First-principles data

Q: What does DFT-PBEsol give for the band of the bend of SiH bonded to Ge (mixed with the bend of SiH bonded to three Si; one mode per cell) at the reacting site after the step SiH3* → SiH* + H2(g) (at two bonded surface atoms (Ge-SiH3 and Ge-H)) on H/Si(110) (H-capped everywhere but the reacting site) (in-plane cell area of 1.3 nm²) (remark: not checked against measurements; the product may have lower forms)?
A: The infrared intensity (per cell, field normal to the surface) is 0.7 km/mol.

Task: estimate the DFT-PBEsol result for the band of the twist of SiH2 bonded to two Ge (2 modes per cell) at the reacting site before the step H* + H* → H2(g) (with both atoms from the first of two neighbouring top atoms that aren't dimerised (SiH-H and SiH-H); each site atom also has an outer H) on H-covered Ge(001)-2×1, with its top layer of Si (2.6 nm² cell) (remark: not checked against measurements; rough, from few k-points).
Answer: infrared intensity (per cell, summed over both in-plane directions) 58 km/mol

Q: What does r2SCAN+rVV10 give for the band of the bend of OH bonded to Si (mixed with the Si-O stretch of OH bonded to Si; motion of the slab's own bonds; the 4th highest in wavenumber of 4 such; one mode per cell) at the reacting site before the step O-H* + Hf(NEtMe)4 → O-Hf(NEtMe)3* + HNEtMe on amorphous SiO2 with 4.1 OH per nm² (1.5 nm² cell) (remark: not checked against measurements; one small patch, and a learned potential made the glass; less sure, as it couples to atoms that were held)?
A: The infrared intensity (per cell, field normal to the surface) is 14 km/mol.

Q: What does rev-vdW-DF2 give for the band of the Hf-O stretch of O bonded to C and Hf (mixed with the torsion of NH2 bonded to Si; one mode per cell) at the reacting site after the step N-H* + Hf(MeCp)2Me(OMe) → N-Hf(MeCp)2(OMe)* + CH4 on β-Si3N4(0001) with 6.0 NH2 and 6.0 NH per nm² (1.5 nm² cell) (remark: not checked against measurements; the product may have lower forms; less sure, as it couples to atoms that were held)?
A: The infrared intensity (per cell, field normal to the surface) is 0.6 km/mol.

Task: estimate the DFT-PBEsol result for the band of the antisymmetric Al-O stretch of OH bonded to two Al (mixed with the skeletal bend at Al bonded to six O; bend of OH bonded to two Al; one mode per cell) at the reacting site after the step O-H* + O-HfCl3* → (O)2HfCl2* + HCl (earlier: HfCl4 binds at O-H and loses Cl as HCl) on OH-terminated α-Al<sub>2</sub>O<sub>3</sub>(0001) with 15.3 bridging OH nm⁻² (in-plane cell area of 1.4 nm²) (remark: not checked against measurements; the product may have lower forms; less sure, as it couples to atoms that were held).
Answer: infrared intensity (per cell, field normal to the surface) 5.2 km/mol

Q: What does r2SCAN+rVV10 give for the band of the rock of NH3 bonded to Al (6 modes per cell) on AlN(0001), with NH2 on three in four of the top Al atoms and NH3 on the rest (1.0 nm² cell) (remark: not checked against measurements; the slab has an unscreened polarization field)?
A: The infrared intensity (per cell, field normal to the surface) is 6.8 km/mol.